Q: What does r2SCAN+rVV10 give for wurtzite GaN with Be on 8.33% of the cation sites and Sn on 8.33% of the cation sites (stress-free, one quasi-random Ga40Be4Sn4N48 cell) (remark: not checked against measurements)?
A: The static dielectric constant perpendicular to c at fixed strain is 10.13 and the static dielectric constant along c at fixed strain is 11.36.

Q: What does r2SCAN+rVV10 give for wurtzite-structure AlN containing 8.33 at.% calcium and 4.17 at.% tantalum relative to total cations (zero pressure, one Al42Ca4Ta2N48 SQS)?
A: The static dielectric constant perpendicular to c at fixed strain is 8.52 and the static dielectric constant along c at fixed strain is 10.22.

Task: estimate the r2SCAN+rVV10 result for wurtzite-structure Al0.67Sc0.33N with 4.17% of its cation sites occupied by B (zero pressure, one Al30Sc16B2N48 SQS).
Answer: static dielectric constant perpendicular to c at fixed strain 9.77 and static dielectric constant along c at fixed strain 14.71

Q: What does r2SCAN give for wurtzite-structure GaN containing 12.5 at.% calcium and 12.5 at.% zirconium relative to total cations (zero pressure, one Ga36Ca6Zr6N48 SQS) (remark: not checked against measurements)?
A: The static dielectric constant perpendicular to c at fixed strain is 11.19 and the static dielectric constant along c at fixed strain is 13.37.

Q: What does r2SCAN give for wurtzite-structure Ga0.75Sc0.25N with 16.7% of its cation sites occupied by B (zero pressure, one Ga28Sc12B8N48 SQS) (remark: not checked against measurements)?
A: The static dielectric constant perpendicular to c at fixed strain is 11.68 and the static dielectric constant along c at fixed strain is 14.62.

Q: What does r2SCAN+rVV10 give for wurtzite-structure AlN containing 16.7 at.% calcium and 16.7 at.% titanium relative to total cations ((0001) thin film under +3% biaxial strain, one quasirandom Al32Ca8Ti8N48 supercell) (remark: not checked against measurements)?
A: The static dielectric constant perpendicular to c at fixed strain is 10.86 and the static dielectric constant along c at fixed strain is 13.30.

Q: What does LDA give for wurtzite-structure AlN with 16.7% of its cation sites occupied by B ((0001) thin film under +1% biaxial strain, one quasirandom Al40B8N48 supercell) (remark: not checked against measurements)?
A: The static dielectric constant perpendicular to c at fixed strain is 9.04 and the static dielectric constant along c at fixed strain is 10.31.

Task: estimate the HSE06 result for wurtzite-structure AlN containing 16.7 at.% magnesium and 16.7 at.% hafnium relative to total cations (zero pressure, one Al32Mg8Hf8N48 SQS).
Answer: static dielectric constant perpendicular to c at fixed strain 8.83 and static dielectric constant along c at fixed strain 12.02

Task: estimate the LDA result for wurtzite Al0.67Sc0.33N carrying Be on the cation sublattice at 8.33% site occupancy and O on the anion sublattice at 8.33% site occupancy (zero pressure, one Al28Sc16Be4N44O4 SQS).
Answer: static dielectric constant perpendicular to c at fixed strain 11.39 and static dielectric constant along c at fixed strain 18.65

Q: What does HSE06 give for wurtzite-structure GaN containing 8.33 at.% zinc and 4.17 at.% tantalum relative to total cations (zero pressure, one Ga42Zn4Ta2N48 SQS) (remark: not checked against measurements)?
A: The static dielectric constant perpendicular to c at fixed strain is 9.77 and the static dielectric constant along c at fixed strain is 10.91.

Task: estimate the PBEsol result for wurtzite-structure AlN containing 25 at.% zinc and 12.5 at.% tantalum relative to total cations (zero pressure, one Al30Zn12Ta6N48 SQS).
Answer: static dielectric constant perpendicular to c at fixed strain 10.28 and static dielectric constant along c at fixed strain 13.17

Task: estimate the PBEsol result for wurtzite-structure GaN with 8.33% of its cation sites occupied by Y ((0001) thin film under -2% biaxial strain, one quasirandom Ga44Y4N48 supercell) (remark: not checked against measurements).
Answer: static dielectric constant perpendicular to c at fixed strain 10.24 and static dielectric constant along c at fixed strain 11.75

Q: What does PBEsol give for wurtzite-structure AlN containing 8.33 at.% zinc and 8.33 at.% zirconium relative to total cations ((0001) thin film under -3% biaxial strain, one quasirandom Al40Zn4Zr4N48 supercell) (remark: not checked against measurements)?
A: The static dielectric constant perpendicular to c at fixed strain is 9.12 and the static dielectric constant along c at fixed strain is 11.62.

Task: estimate the r2SCAN+rVV10 result for wurtzite Al0.75Sc0.25N with Lu on 4.17% of the cation sites (stress-free, one quasi-random Al34Sc12Lu2N48 cell).
Answer: static dielectric constant perpendicular to c at fixed strain 9.25 and static dielectric constant along c at fixed strain 12.31

Q: What does r2SCAN give for wurtzite-structure AlN with 16.7% of its cation sites occupied by Er (zero pressure, one Al40Er8N48 SQS)?
A: The static dielectric constant perpendicular to c at fixed strain is 8.90 and the static dielectric constant along c at fixed strain is 11.05.

Task: estimate the PBEsol result for wurtzite ZnO:La with 12.5% cation-site substitution and 6.25% of cation sites vacant for charge compensation (zero pressure, one Zn39La6O48 SQS) (remark: not checked against measurements).
Answer: static dielectric constant perpendicular to c at fixed strain 13.42 and static dielectric constant along c at fixed strain 13.51